First-principles data

crystal	space group	case	functional	remark	mean atomic volume [Å^3/atom]
MoSbF6	R-3	-	DFT (r2SCAN)	doubtful: two programs disagree under PBEsol	15.8
trigonal ordered Hf0.25Zr0.25Ti0.5S2	P3m1	-2% uniaxial strain along [11-20]	rVV10	-	21.0